Simulation summary

Fe₈S₇Cl [P4mm] was studied in DFT-r2SCAN, where its B0 equals 20 GPa.

Within DFT-r2SCAN, CaTi2O4 [I4122] is found to have a theoretical smallest direct gap of 0.65 eV.

the ScZr₂O₃ (101̄1) surface [P6̄2m] was studied in DFT-r2SCAN, where its surface energy equals 1.42 J/m2.

NbFeGe [Pnma] (double counting: fixed, kelvin: 600) was studied in PBEsol+DMFT at 600 K with a fixed double counting, paramagnetic, where its gap in the paramagnetic DMFT spectral function equals 0.0 eV, its m*/m_band (DMFT) equals 3.30, its DMFT-calculated electronic heat capacity coefficient per f.u. equals 42.9 mJ/(mol K²), its largest long-time local moment (z component, paramagnetic DMFT) equals 1.40 Bohr magnetons and its maximum DMFT instantaneous local moment √⟨m_z²⟩ equals 2.12 Bohr magnetons.

TcRu₃ [P6₃/mmc] was studied in DFT-r2SCAN, where its shear modulus G equals 206 GPa and its modulus of elasticity equals 514 GPa.

Within r2SCAN+rVV10, Lu₃RhO₆ [Ia3̄] is found to have an atomic volume of 13.1 Å3/atom.

K₃Na₂Sr₃Nb₄Mo₄O₂₄ [P4̄3m] was studied in PBEsol+DMFT at 600 K, where its magnetic-ion share of the DMFT DOS at the gap edge where that share is smaller (0 if gapless or if a wide band sets the gap) equals 0.00 %.

Within DFT-HSE06, LaSc(BH4)6 [Fm-3] is found to have a HSE06 Raman shift of the most intense line above 50 cm⁻¹ of 2344 cm^-1, a Raman scattering efficiency of the strongest peak above 50 cm⁻¹ (HSE06) of 420.8 10⁻⁹ per cm and steradian, a total Raman scattering efficiency above 50 cm⁻¹ (HSE06, LO modes excluded) of 900.4 10⁻⁹ per cm and steradian, a fraction of the total integrated Raman intensity in the strongest peak (HSE06) of 47 % and a maximum phonon frequency ω_max at Γ (HSE06, no NAC) of 2451 cm^-1.

Within DFT-r2SCAN, W₉Si [P4/nmm] is found to have a ΔHf of -0.04 eV per atom.

Within DFT-r2SCAN, Sr₂HfZn [Pmma] is found to have an atomic volume of 37.0 Å3/atom.

RbAg₂F₄ [Fddd] was studied in DFT-r2SCAN (remark: the magnetic order is undecided), where its maximum local moment m_max equals 0.31 Bohr magnetons, its saturation magnetization equals 0.00 T and its abs((N_↑ − N_↓)/(N_↑ + N_↓)) at EF equals 0.00 %.

Within r2SCAN+rVV10, SnGe₂Sb [P6₃/mmc] is found to have a ΔHf of 0.23 eV per atom.

Within DFT-r2SCAN, BaVSe₄ [P31c] is found to have an atomic volume of 26.3 Å3/atom.

lutetium monoxide [P3̄m1] was studied in DFT-r2SCAN, where its theoretical density equals 9.17 g/cm³ and its cohesive energy of the solid equals 6.69 eV per atom.

Al(AsF₆)F₂ [C2/m] was studied in DFT-HSE06, where its theoretical smallest direct gap equals 7.83 eV and its theoretical fundamental gap including spin–orbit effects equals 7.83 eV.

The (110) surface of FeCo4Ga3 [P4/mmm] was studied in DFT-r2SCAN, where its workfunction equals 4.82 eV.

Within r2SCAN+rVV10, CrTi₃Se₆S₂ [Cm] is found to have a relative volume change on filling with magnesium of 8.4 %, an average open-circuit voltage (OCV) for Mg insertion of 1.36 V, an average binding energy per Mg atom in the voids of 2.73 eV, a ΔE vs. competing phases (Mg-filled host) of 25 meV per atom, a theoretical specific capacity for magnesium insertion of 71 mAh/g and a magnesium uptake in atoms per formula unit of 1.

Within DFT-r2SCAN, WRu₃ [Pmma] is found to have an atomic volume of 14.1 Å3/atom.

the MgZn₂Se₃ (010) surface [Imm2] was studied in DFT-r2SCAN, where its VBM depth below vacuum equals 6.34 eV.

Sr₃CrF₈ [Pmmm] was studied in r2SCAN+U, where its ΔHf equals -3.78 eV per atom.

Within DFT-HSE06, Zn₂In₂S₅ [R3m] is found to have a theoretical smallest direct gap of 0.81 eV and a theoretical fundamental gap including spin–orbit effects of 0.78 eV. In the lab, Zn2In2S5 (R3m) shows a band gap of 2.62 eV (IIIa, 300 K, direct, E perpendicular to c, reflection) and a band gap of 2.5 eV (IIIa, 300 K, direct, E perpendicular to c, reflection).

Within DFT-r2SCAN, MnInAl2 [P4/nmm] is found to have a theoretical density of 5.32 g/cm³, an energy above the lowest-energy combination of other phases of 22 meV per atom, a cohesive energy of the solid of 3.38 eV per atom and a density of states at the Fermi level of 0.37 per eV per atom.

In₂Ti₂O₇ [C2/m] was studied in DFT-r2SCAN, where its B0 equals 142 GPa.

Within DFT-r2SCAN, Mg₃Mo [P4/nmm] is found to have an atomic volume of 20.4 Å3/atom.